First-principles data

At the AM05 level, an Al-on-Zn substitution (AlZn) (site 1 of 3) in orthorhombic MgLa2Zn4Si3 (C222) (1 out of 12) (remark: doubtful: it includes the strain energy of another functional's geometry) shows a ΔE_sub of 0.26 eV.

According to SG4, an Au-on-Zn substitution (AuZn) (site 3 of 5) in hexagonal Zn15In (P-6m2) (1 out of 45) (remark: doubtful: it includes the strain energy of another functional's geometry) has a ΔE_sub of -0.70 eV.

At the HSE level, a Rh-on-Be substitution (RhBe) in β-beryllium monoxide (1 out of 16) shows a ΔE_sub of 8.18 eV.

At the optB88-vdW level, a Sb-on-Si substitution (SbSi) in orthorhombic Ir2Si (Pnma) (1 out of 8) (remark: doubtful: it includes the strain energy of another functional's geometry) shows a ΔE_sub of 2.42 eV.

At the GGA-PBEsol level, a Fe-on-Ru substitution (FeRu) in monoclinic Ca2La2Ru (P2/m) (1 out of 6) shows a ΔE_sub of 0.77 eV.

According to GGA-PBEsol, a Ta-on-Mo substitution (TaMo) in hexagonal Zn2Mo3O8 (P63mc) (1 out of 6) (remark: doubtful: this method may have relaxed the cell to another structure than the given one) has a ΔE_sub of -1.51 eV.

According to r2SCAN+D3(BJ)-ATM, a Sc-on-Sn substitution (ScSn) in tetragonal Cu2HgSnTe4 (I-42m) (1 out of 4) has a ΔE_sub of -1.98 eV.

According to r²SCAN, a Si-on-As substitution (SiAs) in tetragonal SrIr2As2 (I4/mmm) (1 out of 10) has a ΔE_sub of -0.54 eV.

At the GGA-PBEsol level, a Cu-on-Zn substitution (CuZn) (next to 8 Zn) in tetragonal YScZn6 (P4/mmm) (1 out of 24) shows a ΔE_sub of -0.04 eV.

At the r²SCAN level, a Bi-on-W substitution (BiW) in scheelite-type barium tungsten oxide (1 out of 4) (remark: doubtful) shows a ΔE_sub of 9.49 eV.

According to GGA-PBEsol, Cd substituting for Al in Pt2CuAl (P4/mmm) (1 in 8) has a ΔE_sub of 1.93 eV.

According to MACE-MPA-0 (machine-learned potential), an In-on-Nb substitution (InNb) (site 1 of 2) in orthorhombic NbRh (Pmma) (1 out of 12) has a ΔE_sub of 0.26 eV.